Simulation summary

When TaP in I41md is calculated with PBEsol, the frequency of the highest optical mode at Γ in the computed cell is 421.1 cm-1.
We ran SevenNet-l3i5 (machine-learned potential) on FeCo2Ga4 in I4/mmm and found that its frequency of the highest optical mode at Γ in the computed cell is 291.4 cm-1.
We ran PBEsol on Rb2MnI4 in I4/mmm ((001) plane strained biaxially by -2.25%, remaining dimensions unchanged) and found that its frequency of the highest optical mode at Γ in the computed cell is 166.9 cm-1, its largest atomic spin magnetic moment is 4.292 μ_B, its energy relative to the unstrained structure is 4.868 meV per atom and its average in-plane normal stress (+ tensile, − compressive) is -0.910 GPa.
When CaAl2SiGeO8 in P3 is calculated with r2SCAN, the frequency of the highest optical mode at Γ in the computed cell is 1136 cm-1 and the ΔH_mix relative to CaAl2Si2O8 (P-3) and CaAl2Ge2O8 (P-3) is 5.104 meV per atom.
We ran r²SCAN+D3(BJ) on SnPtS2Se2 in P2/m and found that its frequency of the highest optical mode at Γ in the computed cell is 313.1 cm-1.
When LiYS2 in I41/amd is calculated with r2SCAN, the frequency of the highest optical mode at Γ in the computed cell is 293.3 cm-1.
When BaSrMnWO6 in F-43m is calculated with HSE06, the frequency of the highest optical mode at Γ in the computed cell is 858.9 cm-1 and the largest atomic spin magnetic moment is 4.397 μ_B.
We ran PBEsol on AlGa2P2Sb in Cm (remark: doubtful: it relaxed to a cell whose proportions differ from the given one's by over 8%) and found that its frequency of the highest optical mode at Γ in the computed cell is 424.5 cm-1.
When In5SnBiSb2Te in P1 is calculated with r2SCAN, the frequency of the highest optical mode at Γ in the computed cell is 185.8 cm-1 and the ΔH_mix relative to In5SnSb3Te (P1) and In5SnBi3Te (P1) is 0.880 meV per atom.
When MoW3Ge8 in Immm is calculated with PET-OMAD-S (machine-learned potential), the frequency of the highest optical mode at Γ in the computed cell is 257.5 cm-1 and the ΔH_mix relative to WGe2 (I4/mmm) and MoGe2 (I4/mmm) is -0.288 meV per atom.
We ran r2SCAN on Si3P4 in Fd-3m and found that its frequency of the highest optical mode at Γ in the computed cell is 456.7 cm-1.
We ran SevenNet-l3i5 (machine-learned potential) on CaAuAs in Cmcm and found that its frequency of the highest optical mode at Γ in the computed cell is 192.7 cm-1.